Simulation summary

crystal  space group  system  functional  result
ordered PtSSe0.6Te0.4  P3m1  I substitutional on Se (ISe) (site 1 of 3), on 1 of 9 sublattice sites  MS-PBEl  mean density of states in a window of roughly ±0.4 eV centred on E_F 0.305 states/eV per atom
Ba2ScTiO6  Fm-3m  -  AM05  mean density of states in a window of roughly ±0.4 eV centred on E_F 0.670 states/eV per atom; maximum spin magnetic moment on a single atom 0.006 μB